First-principles data

We ran DFT (r2SCAN) on $\mathrm{La_{i}}$ diffusion in Ta$_{4}$N$_{5}$ (I4/m) (remark: not checked against measurements; a lower path may be missing) and found that its energy barrier for migration parallel to [001] is 5.14 eV, its upper bound on the barrier to 3D long-range migration, E$_{m}$ is 5.38 eV and its highest saddle-point energy along the La diffusion path relative to bulk La is 7.73 eV.
When the reaction H$_{2}$* → 2 H* on Rh(211) precovered with 2.2 MeCp per nm² (1.78 nm² cell) is calculated with rev-vdW-DF2 (remark: not checked against measurements; an adsorbed state may be short-lived; it may split as it lands), the Δ$_{r}$E for separately adsorbed species is -0.58 eV.
When a defect pair of substitutional vanadium on the Si site and a C-site vacancy in 4H-SiC (on the hexagonal site of C and the hexagonal site of Si, net spin 1 μB at charge 0 and 0 μB at charge -1) is calculated with DD-r2SCAN (remark: the spin is unsure; a lower electronic state was found; such values missed their lab check), the E$_{rel}$ (q = 0, from the q = -1 geometry) is 0.59 eV, the Huang–Rhys factor in charge state 0, starting from the geometry of charge state -1 is 14, the effective phonon energy at charge 0, 0/-1 configuration coordinate is 39 meV, the E$_{rel}$ (q = -1, from the q = 0 geometry) is 0.68 eV, the Huang–Rhys factor in charge state -1, starting from the geometry of charge state 0 is 14 and the effective phonon energy at charge -1, 0/-1 configuration coordinate is 46 meV.
When a 3-atom Sn cluster on bare C54-TiSi2(001) (lowest form found, unreacted with the surface) is calculated with RPBE (remark: the same calculation in r2SCAN+rVV10 missed its lab check; rests on an intact structure that is metastable against reacting with the surface; the thin slab distorts; the surface is metastable, as it has a lower form), the cluster binding energy per atom vs. separated adatoms on the surface (positive = bound) is -0.11 eV, the binding energy of one atom to the rest of the adsorbed cluster, relative to an isolated adatom (positive if bound) is -0.26 eV and the binding energy per atom relative to free atoms (positive = bound) is 3.21 eV.
We ran rev-vdW-DF2//r2SCAN+rVV10 on the etch step NF3(g) → F (on 2 Zr) + NF2 (near the surface, with no covalent bond to it) (NF3 breaking its N-F bond) on unmodified (001) face of monoclinic-phase ZrO$_{2}$ (1.07 nm² cell) (remark: not checked against measurements; the surface is metastable, as it has a lower form) and found that its reaction barrier with respect to the adsorbed reactant is 0.07 eV, its energy of the TS referenced to the separated reactants is -0.25 eV, its reverse barrier is 0.33 eV and its effective barrier, defined as the largest rise from any state to a later state is 0.07 eV.
We ran HISS on O_i near the a-HfO$_{2}$/a-InGaZnO$_{4}$ interface (5.5 Å into the amorphous HfO2 from interface 2, bonded to 2 Hf + 1 O at charge +2, bonded to 3 Hf at charge -2, Fermi level at the VBM of amorphous InGaZnO4, against O2 molecules) (remark: one site in one model; not converged with the cell's size; not checked against measurements) and found that its E^f (q = -2) is 5.89 eV.
We ran harmonic transition-state theory on rev-vdW-DF2 on the reaction Hf(CH3O)(MeCp)2(CH3)* → Hf(cyclo[C(CH2)CHCHCHCH])(CH3O)(MeCp)(CH3)* + H* on Si-terminated HfSi(210) (axes b < c < a) (remark: this method missed its lab check on barriers; an adsorbate's ring lies on the surface, and has nearly left its metal) and found that its log10 of the reverse rate constant in s⁻¹ at 300 °C, per site at unit coverages is 3.8.
We ran hybrid DFT (HSE06) on the Zn-vacancy pair ($\mathrm{Zn_{Ga}}$–$\mathrm{V_{As}}$) in ZB GaAs (charge +1, spin 1/2, about Cs symmetry, nucleus: Ga with 4 As at 2.45 to 2.47 Å, 4.04 Å from the atom with the most spin) (remark: this charge is never the stable one; the isotropic part lacks core polarization) and found that its gallium-69 contact hyperfine constant is 62.8 MHz and its ⁶⁹Ga anisotropic hyperfine parameter b (A∥ = a + 2b) is 4.62 MHz.
When interfacial diffusion of Cu at the Ru(0001)/TiN(111) coincidence interface with N-terminated TiN (matched at 16:13 surface cells, rotated by 13.9°, TiN strained by 0.3% and 0.3%) is calculated with RPBE (remark: the same calculation in r2SCAN missed its lab check; an idealized interface; not relaxed in its magnetic state), the E$_{a}$ along [2$\bar{1}$$\bar{1}$0], with any defect formation energy included is 2.84 eV, the E$_{a}$ along [01$\bar{1}$0], with any defect formation energy included is 2.84 eV, the activation energy difference relative to bulk diffusion, along the easiest direction is -1.59 eV and the Q$_{gb}$ − Q$_{v}$ + E$_{seg}$ (minimum over directions, E$_{seg}$ < 0 for segregation) is -2.34 eV.
When the band of the bend of CH bonded to two C and Ru (mixed with the C-C stretch of CH bonded to two C and Ru; umbrella of CH3 bonded to C; the highest in wavenumber of 5 such; 2 modes per cell) at the reacting site after the step O-H* + Ru(EtCp)2 → O-Ru(EtCp)* + EtCpH on hydroxyl-covered (0001) face of alpha-Al$_{2}$O$_{3}$ with 15.3 bridged OH groups/nm² (1.4 nm² cell) is calculated with r2SCAN+rVV10 (remark: such values missed their lab check in r2SCAN+rVV10; the product may have lower forms), the intensity-weighted mean harmonic frequency is 1386 cm⁻¹.
We ran rev-vdW-DF2//r2SCAN+rVV10 on the reaction H2O(g) → OH* + H* (dissociative adsorption) at two neighbouring top atoms (bare C and bare C) on otherwise H-terminated diamond (111) surface (0.88 nm² cell) (remark: not checked against measurements; a structure isn't fully relaxed; its electronic state is in doubt) and found that its E$_{ads}$ before reaction (negative = bound) is -0.34 eV and its reaction energy relative to the separated reactants is -3.44 eV.
We ran HSE06 on r2SCAN geometries on an O atom (bonded to 2 In and 2 Zn; 3.25 Å from the defect) at interstitial H (charge -1; as a hydroxyl; nearest metals In at 2.5 Å, In at 2.5 Å, In at 2.7 Å, Zn at 2.8 Å and In at 2.9 Å) in a-InZnO (In:Zn = 1:1) (remark: such values missed their lab check; a learned potential made the glass; it may ionize in a larger cell; metals trap two of the electrons, and in HSE06 such forms are almost never as stable as charge +1) and found that its ¹⁷O C_Q is 2.65 MHz.
When one triplet O2 molecule in a-Y$_{2}$Si$_{2}$O$_{7}$ (at one cell's bottleneck, centred 1.75 Å from the nearest atom of the undisturbed glass, closest contact O to O 2.23 Å, at the transition state) is calculated with r2SCAN+rVV10 (remark: a learned potential made the glass; bonds of the glass change; the search can miss sites where the gas takes an electron or reacts; what the saddle joins is unconfirmed; the barrier is only a lower bound for its path; the gas is partly an ion, which semilocal DFT favours; some of the gas's spin passes to the glass; one of the path's saddles is unconfirmed, so the barrier may be too low; a lower path may be missing), the q$_{Bader}$(molecule) is -0.39 e, the fraction of the free-molecule spin retained on the molecule is 0.79, the molecular bond length d is 1.265 Å, the displacement of the most displaced atom of the amorphous host is 0.87 Å and the energy cost of deforming the glass is 1.53 eV.
We ran binary-encounter-Bethe (BEB) theory on G0W0 levels//ωB97X-D3(BJ) on gaseous GaO(OH) (name: hydroxooxogallium) (remark: this method missed its lab check) and found that its maximum total electron-impact ionization cross section is 6.84 Å².
We ran DFT (r2SCAN) on an O atom (bonded to 1 In and 2 Ga; to 2 In and 1 Ga without the defect; 3.95 Å from the defect) at an O vacancy holding one H (charge +1; as H on metal; the missing O was bonded to 1 In, 2 Ga and 1 Zn; nearest metals Ga at 2.0 Å, Zn at 2.1 Å, In at 2.3 Å, Ga at 2.4 Å and Ga at 3.4 Å) in amorphous In-Ga-Zn-O (In:Ga:Zn = 2:3:1) (remark: not checked against measurements; a learned potential made the glass; includes a lasting rearrangement of the glass; without the cell's charged background, about 0.2 eV higher per unit of positive charge; with the core hole its sign may differ) and found that its O 1s XPS binding energy shift (initial-state approximation) referenced to the mean of all O sites in the defect-free film is -0.28 eV and its O 1s binding energy shift without final-state effects, relative to the same atom in the absence of the defect is 0.23 eV.
When the reaction Ru(CH2CHCHCH2)(PhEt)* + O* → Ru(cyclo[C(CHCH3)CHCHCHCHCH])(CH2CHCHCH2)* + OH* on Ru(0001) precovered with 5.0 O per nm² (1.59 nm² cell, PhEt: ethylbenzene) is calculated with harmonic transition-state theory on rev-vdW-DF2 (remark: this method missed its lab check on clean surfaces' barriers; a pose with a barely broken bond is lower; an adsorbed state may be short-lived; may be too fast, as any rise to the separated fragments isn't counted), the log10(k$_{f}$/s⁻¹) at 200 °C, per site at unit coverages is 2.9, the log10(k$_{f}$/s⁻¹) at 300 °C, per site at unit coverages is 4.6 and the log10(k$_{f}$/s⁻¹) at 400 °C, per site at unit coverages is 5.8.